Computed values

Calculations on HfZnGa$_{2}$ (space group C2/m, no. 12) with N12 yield a mean atomic volume of 15.9 Å³/atom.